Simulation summary

Task: estimate the r²SCAN+rVV10 result for polar orthorhombic (Pca21) Hf0.5Zr0.5O2 with Lu on 6.25% of the cation sites and Ta on 6.25% of the cation sites (stress-free, one quasi-random Hf14Zr14Lu2Ta2O64 cell, uniform polarization reversal through the tetragonal structure).
Answer: V/N_cation at the transition state 33.65 Å^3 and theoretical energy band gap (at the transition state) 4.26 eV

Task: estimate the r²SCAN+rVV10 result for wurtzite GaN with 25% Gd on the cation sublattice (stress-free, one quasi-random Ga36Gd12N48 cell).
Answer: cell volume normalized per cation site 25.74 Å^3, lattice parameter ratio c/a 1.585 and mean wurtzite internal parameter u 0.3847

Task: estimate the r²SCAN+rVV10 result for Pca2₁ ZrO₂ with 6.25% Ga on cation sites and 3.12% F on anion sites (stress-free, one quasi-random Zr30Ga2O62F2 cell, uniform polarization reversal through the tetragonal structure).
Answer: V/N_cation at the transition state 33.99 Å^3 and theoretical energy band gap (at the transition state) 4.55 eV

Task: estimate the r²SCAN+rVV10 result for the polar Pca2₁ phase of ZrO₂ with 3.12 cat.% Ba and compensating vacancies on 1.56% of O sites ((111) film at +1% biaxial strain, one quasi-random Zr31BaO63 cell, uniform polarization reversal with oxygen crossing the cation planes, through Pbcm).
Answer: V/N_cation at the transition state 34.03 Å^3 and theoretical energy band gap (at the transition state) 3.91 eV

Q: What does r²SCAN+rVV10 give for rock salt Ga0.75Sc0.25N with Al on 16.7% of the cation sites (stress-free, one quasi-random Ga28Sc12Al8N48 cell)?
A: The cell volume normalized per cation site is 19.38 Å^3.

Task: estimate the r²SCAN+rVV10 result for the polar Pca2₁ phase of HfO₂ with 6.25 cat.% Lu and compensating vacancies on 1.56% of O sites (stress-free, one quasi-random Hf30Lu2O63 cell, uniform polarization reversal with oxygen crossing the cation planes, through Pbcm).
Answer: V/N_cation at the transition state 32.61 Å^3 and theoretical energy band gap (at the transition state) 3.64 eV

Q: What does r²SCAN+rVV10 give for wz-Al₀.₇₅Sc₀.₂₅N:Zn,Hf with 2.08% Zn and 2.08% Hf as percentages of all cation sites (stress-free, one quasi-random Al34Sc12HfZnN48 cell)?
A: The cell volume normalized per cation site is 22.68 Å^3, the lattice parameter ratio c/a is 1.552 and the mean wurtzite internal parameter u is 0.3910.

Task: estimate the r²SCAN+rVV10 result for Pb:ZrO₂ in the antipolar Pbca phase, 3.12 cation% Pb, with compensating V_O on 1.56% of O sites (stress-free, one quasi-random Zr31PbO63 cell).
Answer: cell volume normalized per cation site 33.84 Å^3

Task: estimate the r²SCAN+rVV10 result for polar orthorhombic (Pca21) Hf0.5Zr0.5O2 with Ce on 6.25% of the cation sites (clamped to the polar phase's (111) plane at -2% biaxial strain, in its own lowest orientation, one quasi-random Hf15Zr15Ce2O64 cell).
Answer: cell volume normalized per cation site 33.26 Å^3 and average biaxial film stress σ_f (compressive negative) -8.0 GPa

Task: estimate the r²SCAN+rVV10 result for the polar Pca2₁ phase of HfO₂ with 3.12 cat.% Ca and compensating vacancies on 1.56% of O sites ((001) film at +3% biaxial strain, one quasi-random Hf31CaO63 cell, uniform polarization reversal with oxygen crossing the cation planes, through Pbcm).
Answer: V/N_cation at the transition state 33.44 Å^3 and theoretical energy band gap (at the transition state) 3.34 eV

Task: estimate the r²SCAN+rVV10 result for the polar Pca2₁ phase of Hf₀.₅Zr₀.₅O₂ with 3.12 cat.% Mg and compensating vacancies on 1.56% of O sites (clamped to the polar phase's (001) plane at -3% biaxial strain, in its own lowest orientation, one quasi-random Zr16Hf15MgO63 cell).
Answer: cell volume normalized per cation site 32.93 Å^3 and average biaxial film stress σ_f (compressive negative) -5.6 GPa

Q: What does r²SCAN+rVV10 give for Ga₀.₇₅Sc₀.₂₅N, layered hexagonal, buckling suppressed by constraint, B dopant on 16.7% of cation sites (stress-free, one quasi-random Ga28Sc12B8N48 cell)?
A: The cell volume normalized per cation site is 22.50 Å^3 and the lattice parameter ratio c/a is 1.492.